Simulation summary

* TaMo3Ru4Au4 [Imm2]: vdW-DF-C09 (remark: doubtful: it includes the strain energy of another functional's geometry) energy of mixing ΔE_mix (reference states: TaRuAu and MoRuAu, both in space group I4mm) 5.869 meV/atom
* TaMoRu2Au2 [Amm2]: HSE (remark: doubtful: the cell and its end members may not have kept one structure) energy of mixing ΔE_mix (reference states: TaRuAu and MoRuAu, both in space group I4mm) 18.47 meV/atom